Simulation summary

[r²SCAN] Zr4B2SnGe [P-6m2, no. 187]: E_f = -0.67 eV/atom
[MACE-MPA-0 (machine-learned potential)] LaNiRuSi2 [I-4m2]: E_f = -0.82 eV/atom
[GGA-PBEsol] TiY3N4 [Pm, no. 6]: E_f = -1.62 eV/atom
[DFT-LDA] MgGaAlSe2STe [P1, no. 1] (remark: doubtful: it includes the strain energy of another functional's geometry): E_f = -0.82 eV/atom
[PET-MAD-S 1.6 (machine-learned potential)] ZnY2 [P4/mmm, no. 123]: E_f = -0.26 eV/atom
[HSE] Ti4TaNbMo6 [Cm, no. 8]: E_f = -0.11 eV/atom
[r²SCAN+D3(BJ)] RbCsCaH4 [I4mm]: E_f = -0.47 eV/atom
[MACE-MPA-0 (machine-learned potential)] Ba2AlIn3O8 [P3, no. 143]: E_f = -2.20 eV/atom
[LAK] InAl2BSb4 [Amm2, no. 38] (remark: doubtful: it includes the strain energy of another functional's geometry): E_f = 0.07 eV/atom
[RPA@r²SCAN] hexagonal yttrium oxysulfide [P-3m1, no. 164]: E_f = -3.58 eV/atom
[HSE] ordered AlAs0.75Sb0.25 [R3m, no. 160]: E_f = -0.51 eV/atom
[r²SCAN+rVV10] GaAl6Sb7 [I-4m2, no. 119]: E_f = -0.23 eV/atom